First-principles data

Within PET-OMat-S+D3(BJ) (machine-learned potential), a sheet of trigonal PbSiN2 [P3m1] (1 layer) is found to have a ΔHf of -0.2 eV atom⁻¹. WSnS2Te2 [Imm2] was studied in PBEsol, where its ΔHf equals -0.3 eV atom⁻¹. Within PBE, hexagonal Pd2Ge [P-62m] (remark: doubtful: it includes the strain energy of another functional's geometry) is found to have a ΔHf of -0.5 eV atom⁻¹. Tl6TeO6 [R-3] was studied in PBE, where its ΔHf equals -0.8 eV atom⁻¹. Within PET-MAD-S 1.6+D3(BJ) (machine-learned potential), a sheet of monoclinic Bi3SbS3Te3 [Pm] (1 layer) is found to have a ΔHf of -0.3 eV atom⁻¹. Within PET-MAD-S 1.6 (machine-learned potential), a sheet of monoclinic TaSnS3Se [Pm] (1 layer) (remark: doubtful: it includes the strain energy of another functional's geometry) is found to have a ΔHf of -0.8 eV atom⁻¹. rhombohedral Sn8Sb4Br3Cl [R-3m] was studied in MACE-MPA-0 (machine-learned potential), where its ΔHf equals -0.3 eV atom⁻¹. monoclinic TaSn2S3Se3 [Cm] was studied in PBE+D3(BJ), where its ΔHf equals -0.6 eV atom⁻¹. orthorhombic NaLiCu2O2 [Immm] was studied in PBE (remark: doubtful: it includes the strain energy of another functional's geometry), where its ΔHf equals -1.0 eV atom⁻¹. monoclinic CdSnSi2O7 [C2] was studied in PBE+D3(BJ) (remark: doubtful: it includes the strain energy of another functional's geometry), where its ΔHf equals -2.2 eV atom⁻¹. monoclinic AlGaPSb [Pm] was studied in PBE, where its ΔHf equals -0.3 eV atom⁻¹. rhombohedral ordered Cd0.5Zn0.5Te [R3m] was studied in PBE (remark: doubtful: it includes the strain energy of another functional's geometry), where its ΔHf equals -0.3 eV atom⁻¹. Within PBE+D3(BJ), monoclinic P2Se3 [C2/m] is found to have a ΔHf of 0.0 eV atom⁻¹. Within PET-OMat-S (machine-learned potential), monoclinic HfCl4 [P2/c] (remark: doubtful: it includes the strain energy of another functional's geometry) is found to have a ΔHf of -2.0 eV atom⁻¹. In the lab, HfCl4 (P2/c) shows a formation enthalpy of -991.9 kJ/mol (298 K). Within SevenNet-l3i5 (machine-learned potential), clinopyroxene MgGeO3 is found to have a ΔHf of -2.1 eV atom⁻¹. Experiment gives MgGeO3 (phase not stated) a formation enthalpy of -1208.3 kJ/mol (298 K). Sn3GeF8 [C2] was studied in PET-MAD-S 1.6 (machine-learned potential), where its ΔHf equals -2.4 eV atom⁻¹.